Simulation summary

[r²SCAN] triclinic PdZr15O32(111) slab (space group P1): specific surface energy = 1.36 J/m2
[r2SCAN+rVV10] La6Cu6O17 (space group C2/m): B0 = 132 GPa
[r²SCAN] BaPdGe3 (space group I4mm): B0 = 75 GPa
[r2SCAN+rVV10] tetragonal K2Na2OBr2 (space group I4/mmm): density = 2.87 g/cc, energy above the lowest-energy combination of other phases = 35 meV/atom, energy of cohesion = 3.11 eV per atom
[r2SCAN+rVV10] tetragonal TlNd4Te3 (space group I4/mmm): density = 7.59 g/cc, energy above the lowest-energy combination of other phases = -11 meV/atom, Fermi-level density of states = 0.31 per eV per atom
[r2SCAN+U+rVV10, without spin-orbit coupling, over all directions] cubic MgMo2O4 (space group Fd-3m): electron effective mass m* = 0.55 m0
[an optimally tuned hybrid with spin-orbit coupling] La2MgSnO6 (space group P21/c): computed bandgap = 6.43 eV
[HSE06] scheelite-type BaMoO4: computed Eg (direct) = 5.73 eV, computed Eg (with SOC) = 5.72 eV, density = 4.88 g/cc, energy above the lowest-energy combination of other phases = -145 meV/atom [experiment: optical gap 4.3 eV (scheelite, powder, solid-state synthesis at 900 C, crystallite size 154 nm, UV-Vis absorption), optical gap 4.5 eV (scheelite, powder, ball-milled 5 h at 500 rpm, crystallite size 24 nm, UV-Vis absorption), density 4.975 g/cm³ (scheelite)]
[r²SCAN] rhombohedral La2MgMnO6 (space group R-3), He at an interstitial site: change in total magnetic moment of the cell on adding one He atom = 0.00 Bohr magnetons
[r²SCAN] monoclinic LiTaSiO5 (space group C2/c): magnetic moment per atom = 0.00 μB/atom
[r²SCAN] orthorhombic AgCdGaTe3(310) slab (space group C2221): specific surface energy = 0.28 J/m2
[r2SCAN+rVV10] orthorhombic Sc4InSe6 (space group Cmcm): B0 = 52 GPa